compound, symmetry, method, reflectance (450 nm) [%], reflectance (550 nm) [%], reflectance (633 nm) [%], reflectance (650 nm) [%]
LaZr4N6, Cmcm, DFT (r2SCAN), 30, 22, 17, 16
Ca3YZn4, P4/mmm, DFT (r2SCAN), 54, 47, 52, 54
Sc5Ga4, C2/m, DFT (r2SCAN), 41, 45, 51, 54
Pd5AlSb, P4/mmm, DFT (r2SCAN), 60, 68, 70, 70
TbWC2, Pnma, DFT (r2SCAN), 44, 46, 49, 49
AgCuS2, Pmmm, DFT (r2SCAN), 26, 33, 35, 33
MgAgIn2, R-3m, DFT (r2SCAN), 81, 79, 82, 82
AuZn, I41/amd, DFT (r2SCAN), 66, 73, 76, 76
Y6Mg23Rh, Fm-3m, DFT (r2SCAN), 69, 70, 69, 68
AgAuZn, Imm2, DFT (r2SCAN), 62, 79, 88, 89
Ca2MgGa7, P-4m2, DFT (r2SCAN), 61, 64, 59, 59
Ca3Pt3Cu, Cmcm, DFT (r2SCAN), 43, 44, 50, 51